First-principles data

With r2SCAN+rVV10, we obtain for hexagonal InSnBi (P6_3/mmc, #194) a bulk modulus of 48 GPa.
Calculations on HfSnO4 (Pmmm) with HSE yield a lattice thermal conductivity in its best direction at 300 K by the Boltzmann equation in HSE06 of 39.37 W/(m K).
With r²SCAN, we obtain for tetragonal La2NiN2 (I4/mmm, #139) a volume of 17.0 Å³ per atom.
Calculations on tetragonal Sn2IrO6 (P4_2/mnm, #136) with r²SCAN yield a formation energy of -1.50 eV per atom.
With r2SCAN+rVV10, we obtain for hexagonal RbNbS2 (P-6m2, #187) a theoretical band gap of 0.76 eV.
Calculations on rhombohedral InBi3Sb6 (R-3m, #166) (start: r²SCAN) with G₀W₀@r2SCAN yield a lifetime of electrons at 2 eV by G0W0 of 13.2 fs, an inelastic mean free path of electrons at 2 eV by G0W0 of 14.5 nm, a lifetime of holes at 2 eV by G0W0 of 6.6 fs, an inelastic mean free path of holes at 2 eV by G0W0 of 5.4 nm and an inelastic mean free path of electrons at 5 eV by G0W0 of 2.4 nm.
Calculations on orthorhombic Cs2InSb2 (Pnma, #62) with r2SCAN+rVV10 yield a formation energy of -0.57 eV per atom.
Calculations on CaTiTa3V2Co2Ru4Sb7 (R3m) with r²SCAN yield a formation energy of -0.47 eV per atom.
With r²SCAN, we obtain for ScRu4Ga4 (I4/mmm) a formation energy of -0.28 eV per atom.
With LDA, we obtain for LiMg2SbP (Cmcm) a formation energy of -0.55 eV per atom.
Calculations on Ba2CuBi (Fm-3m) with r2SCAN+rVV10 yield a theoretical band gap of 0.39 eV.
Calculations on the (112) surface of CsGeTe2 (P21/c) with r2SCAN+rVV10 yield a surface energy of 0.30 J/m².
Calculations on triclinic Tl2MgNiAl4F18 (P-1, #2) with r²SCAN yield a volume of 12.1 Å³ per atom.
With r²SCAN, we obtain for orthorhombic K2ReN3 (Cmcm, #63) a magnetic moment of 0.00 μB per atom.
With r2SCAN+rVV10, we obtain for tetragonal Sn2Sb (I4_1/amd, #141) a spin polarisation of the current, negative for the minority spin of 0.00 %, a root-mean-square Fermi velocity of 11.52 10⁵ m/s, a lowest plasma frequency of any direction of 7.14 eV, a resistivity times mean free path of 11.0 10⁻¹⁶ Ω m², a resistivity times mean free path, along the best axis of 10.8 10⁻¹⁶ Ω m² and a resistivity times mean free path, along the worst axis of 11.2 10⁻¹⁶ Ω m².
Calculations on trigonal Ni3Pt3Rh4Ir2O18 (P3, #143) with r2SCAN+U with the gap of HSE06, with independent particles yield a film's extinction coefficient k at 365 nm of 1.89 and a film's refractive index n at 365 nm of 3.26.
With r²SCAN, we obtain for CuFe4AlS8 (F-43m) a formation energy of -0.58 eV per atom.
With r2SCAN+rVV10, we obtain for a (001)-oriented orthorhombic BeSiS3 surface (C222, #21) (remark: may be polar) a surface energy of 0.92 J/m².
Calculations on a (010)-oriented orthorhombic YTcRu surface (Cmcm, #63) with r²SCAN yield a surface energy of 2.00 J/m².
Calculations on Ba4PbZr2PoO12 (R3) with r2SCANh yield a theoretical band gap with spin-orbit coupling of 2.40 eV, a density of 7.20 g/cm³ and an energy above competing phases of 7 meV/atom.
Calculations on MgCdZn2Si3As6S (P1) with r2SCANh yield a formation energy of -0.43 eV per atom.
Calculations on monoclinic BiGeO4 (P2/c, #13) with r2SCAN+rVV10 yield a volume of 11.8 Å³ per atom.
With vdW-DF3-opt2, we obtain for rhombohedral CaNH (R3m, #160) a volume of 11.1 Å³ per atom.
Calculations on SrCa3Sn4O12 (Pm) with r²SCAN yield a density of 5.76 g/cm³, an energy above competing phases of 8 meV/atom and a cohesive energy of 5.25 eV/atom.
With r²SCAN, we obtain for tetragonal ZnGa2GeN4 (P-42m, #111) a Debye mean of the sound speeds of 4.61 km/s, a highest sound speed in any direction of 8.07 km/s, a lowest sound speed in any direction of 3.21 km/s, an acoustic impedance of a polycrystal of 45.5 MRayl and a least lattice thermal conductivity at 300 K by Cahill's model of 1.36 W/(m K).
Calculations on orthorhombic Rb4Au3Br (Cmcm, #63) with r²SCAN yield a magnetic moment of 0.00 μB per atom.
With Boltzmann equation in PET-MAD, on a structure that the potential relaxed and DFT didn't, we obtain for tetragonal TlYTe4 (I4/mcm, #140) (temperature: 300) a mean lattice thermal conductivity at 300 K by the Boltzmann equation in a learned potential of 0.54 W/(m K), a lattice thermal conductivity in its best direction at 300 K by the Boltzmann equation in a learned potential of 0.70 W/(m K), a lattice thermal conductivity in its worst direction at 300 K by the Boltzmann equation in a learned potential of 0.23 W/(m K), a ratio of the best direction's lattice thermal conductivity to the worst's at 300 K by the Boltzmann equation in a learned potential of 2.98, a mean lattice thermal conductivity with one isotope of each element at 300 K by the Boltzmann equation in a learned potential of 0.55 W/(m K) and a mean width of the phonons, as a share of their frequency, at 300 K by the Boltzmann equation in a learned potential of 4.61 %.
With strained cells' levels (r2SCAN, without spin-orbit coupling), we obtain for tetragonal GaAsO4 (I4_1md, #109) (temperature: 300, bands: hse06, carriers: electrons, doping: 19) an electrons' deformation potential of 8.5 eV.
Calculations on the (0001) surface of Hg2Ta3Se6 (R3m) with r2SCAN+rVV10 yield a surface energy of 0.20 J/m².
With r2SCAN+U, we obtain for CuMg(SO4)2 (P21/c) a magnetic moment of 0.00 μB per atom.
With r²SCAN, we obtain for cubic CuCo2Te4 (Fd-3m, #227) a density of 7.49 g/cm³, an energy above competing phases of -27 meV/atom, a cohesive energy of 3.37 eV/atom and a states at Fermi level of 0.35 per eV per atom.
Calculations on molybdenite (MoS2) (P6_3/mmc, #194) with HSE yield a theoretical least direct gap of 2.08 eV.